| crystal | symmetry | case | functional | result |
|---|---|---|---|---|
| ordered ZnSe$_{0.2}$Te$_{0.8}$(100) | I-4m2 | 8.5 Å film | DFT-LDA | calculated bandgap 1.75 eV |
| ordered PtSe$_{1.5}$S$_{0.5}$ | P-3m1 | - | rev-vdW-DF2 | average DOS within approximately ±0.4 eV of the Fermi level 0.258 states/eV per atom; enthalpy of mixing ΔH$_{mix}$ from the P-3m1 end members PtSe$_2$ and PtS$_2$ 5.940 meV per atom |
| Y$_4$As$_3$Te | P6$_3$/mmc | Se-for-Te substitution, 1 in 6 | BEEF-vdW | average DOS within approximately ±0.4 eV of the Fermi level 0.261 states/eV per atom |
| Na2NiSnO4 | P2/m | neutral Na vacancy (site 2 of 2), 32-atom cell | DFT-LDA | calculated largest energy gap near the Fermi level 0.263 eV; calculated energy gap between occupied and unoccupied states 0.000 eV |